Simulation summary

CdHg2Zn2Te5 [I-4m2]; Stillinger-Weber (force field) (remark: without LO-TO splitting); highest phonon wavenumber at q = 0 (without LO–TO splitting): 259 cm⁻¹
SnGe2Te3 [Cm, No. 8], Ga-on-Ge substitution (site 4 of 4), 1 out of 12; DFT-r2SCAN; substitutional energy: -0.21 eV
Mg3NbFe8 [Cm, No. 8], Cu-on-Fe substitution (site 3 of 4), 1 out of 24; DFT-HSE06; density of states N(E) averaged over approximately E_F ± 0.4 eV: 0.435 states/eV per atom; spin polarization P close to the Fermi level: -14.50 %; total magnetization of the cell: 58.35 Bohr magnetons; maximum atom-resolved spin moment: 3.151 Bohr magnetons
Ti2CoPd [P4/mmm], (110) surface, 7.9 Å film; DFT-r2SCAN (remark: doubtful); workfunction: 4.06 eV
Ga8N7P [Cm, No. 8]; DFT-HSE06; calculated maximum gap around the Fermi energy: 1.843 eV; calculated occupied-unoccupied gap: 1.843 eV
In5GaN5Sb [P3m1, No. 156]; mBEEF; density of states N(E) averaged over approximately E_F ± 0.4 eV: 0.100 states/eV per atom
CdHg2Zn3Se6 [Pmm2]; HISS; calculated maximum gap around the Fermi energy: 1.495 eV; calculated occupied-unoccupied gap: 1.495 eV
SbBO3 [P-1, No. 2], nanosheet, number of layers: 1; rVV10; electron effective mass m*: 1.16 m_0
HfTa2Nb3C6 [P3m1, No. 156], Ge-on-C substitution (site 5 of 6), 1 out of 24; BEEF-vdW; density of states N(E) averaged over approximately E_F ± 0.4 eV: 0.318 states/eV per atom
Bi2S3O12 [C2/c], Ge substituting for Bi, 1 in 4; DFT-r2SCAN; a: 17.32 angstrom; lattice parameter b: 6.775 angstrom; length of lattice vector c: 8.427 angstrom; relative variation of the volume per atom: -0.857 %
Pt3Se4 [I41/amd]; DFT-PBEsol; density of states N(E) averaged over approximately E_F ± 0.4 eV: 0.353 states/eV per atom
Sc3RuPt2 [P4/mmm, No. 123], (1 1 0) facet, thickness t = 9.3 Å; HSEsol; calculated energy gap: 0.00 eV